Simulation summary

Within r2SCAN+rVV10 with HSE06 band edges, the TaN(10-10) [P-62m]/SnWO4(010) [Pnna] contact (remark: this method failed a lab check: a barrier's change between two metals on one substrate) is found to have an n-type Schottky barrier of -0.0526 eV and a p-type Schottky barrier of 1.83 eV. the C(0001) [P63/mmc]/HfSe3(001) [P21/m] contact was studied in r2SCAN+rVV10 with HSE06 band edges (remark: this method failed a lab check: a barrier's change between two metals on one substrate), where its n-type Schottky barrier equals 0.298 eV and its p-type Schottky barrier equals 0.529 eV. Fm-3m Cu(100) on P-31m CaSb2O6(10-12), fit 2 was studied in r2SCAN+rVV10 with HSE06 band edges (remark: this method failed a lab check: a barrier's change between two metals on one substrate), where its n-type Schottky barrier equals 0.284 eV and its p-type Schottky barrier equals 4.52 eV. Within r2SCAN with HSE06 band edges, Ge(100) with a PdSi overlayer is found to have an n-type Schottky barrier of 0.654 eV and a p-type Schottky barrier of -0.000879 eV. Within r2SCAN+rVV10 with HSE06 band edges, Ag(111) on Y2SiO5(−111) (X2 oxyorthosilicate structure) is found to have an n-type Schottky barrier of 3.26 eV. Within r2SCAN+rVV10 with HSE06 band edges, Ni(001) on AlF3(01−12) (rhombohedral trifluoride structure) is found to have an n-type Schottky barrier of 2.42 eV. Fm-3m Ag(111) on P63/mmc MoS2(0001), fit 2 was studied in r2SCAN+rVV10 with HSE06 band edges (remark: this method failed a lab check: a barrier's change between two metals on one substrate), where its n-type Schottky barrier equals 0.374 eV and its p-type Schottky barrier equals 1.07 eV. Within r2SCAN+rVV10 with HSE06 band edges, the Zr(10-11) [P63/mmc]/Zr3GeO8(101) [I-42m] contact, lattice match 2 (remark: this method failed a lab check: a barrier's change between two metals on one substrate) is found to have an n-type Schottky barrier of 0.875 eV and a p-type Schottky barrier of 4.84 eV.